DFT results

the gas-phase dissociation Mo(PhEt)(CO)⁺ → Mo(CO) + PhEt⁺, PhEt: ethylbenzene by ωB97M-V//ωB97X-D3(BJ) (remark: not checked against measurements; the double hybrid and the other functionals disagree) => dissociation energy (T = 0 K) 5.24 eV
the gas-phase dissociation Mo(NtBu)2(OH)⁻ → Mo(NtBu)(OH) + NtBu⁻ by ωB97M-V//ωB97X-D3(BJ) (remark: not checked against measurements) => dissociation energy (T = 0 K) 5.50 eV
gas-phase dissociation C2F5Cl⁻ (much stretched) → CF3CFCl + F⁻, parent molecule: chloropentafluoroethane by ωB97M-V//ωB97X-D3(BJ) (remark: not checked against measurements) => dissociation energy (T = 0 K) 2.25 eV
gas-phase dissociation ZnH(OiPr)⁺ → Zn(OiPr) + H⁺ by ωB97M-V//ωB97X-D3(BJ) (remark: not checked against measurements) => dissociation energy (T = 0 K) 7.92 eV
the gas-phase dissociation RuBr(CO)3⁻ → Ru(CO)3 + Br⁻ by ωB97M-V//ωB97X-D3(BJ) (remark: not checked against measurements; unsure, as CCSD(T) disagrees) => dissociation energy (T = 0 K) 2.47 eV
gas-phase dissociation HfCl3(OSiMe3)⁺ → HfCl2(OSiMe3) + Cl⁺ by ωB97M-V//ωB97X-D3(BJ) (remark: not checked against measurements) => dissociation energy (T = 0 K) 8.73 eV
loss of neutral O2CH from Ru(O2CH)2⁻ to form Ru(O2CH)⁻ in the gas phase by ωB97M-V//ωB97X-D3(BJ) (remark: not checked against measurements; a ground state's spin is unsure) => dissociation energy (T = 0 K) 4.97 eV
gas-phase dissociation MoCl4(OiPr)⁻ → MoCl3(OiPr)⁻ + Cl by ωB97M-V//ωB97X-D3(BJ) (remark: not checked against measurements; far from the other functionals) => dissociation energy (T = 0 K) 3.56 eV
the gas-phase dissociation GeH3(NCO)⁺ → GeH2(NCO) + H⁺ by ωB97M-V//ωB97X-D3(BJ) (remark: not checked against measurements) => dissociation energy (T = 0 K) 6.57 eV
gas-phase dissociation MoCpH(CO)2⁻ → MoH(CO)2 + Cp⁻ by ωB97M-V//ωB97X-D3(BJ) (remark: not checked against measurements) => dissociation energy (T = 0 K) 4.35 eV
the gas-phase dissociation CFCl2I⁺ → CFCl2 + I⁺ by ωB97M-V//ωB97X-D3(BJ) (remark: not checked against measurements) => dissociation energy (T = 0 K) 2.26 eV
gas-phase dissociation Mo(cod)(CO)⁻ → Mo(CO)⁻ + cod, cod: 1,5-cyclooctadiene by ωB97M-V//ωB97X-D3(BJ) (remark: not checked against measurements; a ground state's spin is unsure; spin-contaminated) => dissociation energy (T = 0 K) 2.68 eV
loss of neutral OH from V(OH)4⁻ to form V(OH)3⁻ in the gas phase by ωB97M-V//ωB97X-D3(BJ) (remark: not checked against measurements) => dissociation energy (T = 0 K) 4.42 eV
the gas-phase dissociation WCl5(SH)⁻ → WCl4(SH)⁻ + Cl by ωB97M-V//ωB97X-D3(BJ) (remark: not checked against measurements; far from the other functionals) => dissociation energy (T = 0 K) 2.49 eV
the gas-phase dissociation Fe(CO)3(SMe2)⁺ → Fe(CO)2(SMe2) + CO⁺ by ωB97M-V//ωB97X-D3(BJ) (remark: not checked against measurements; a ground state's spin is unsure) => dissociation energy (T = 0 K) 9.30 eV
gas-phase dissociation GeMe2F2⁺ → GeMeF2⁺ + CH3 by ωB97M-V//ωB97X-D3(BJ) (remark: not checked against measurements) => dissociation energy (T = 0 K) 1.21 eV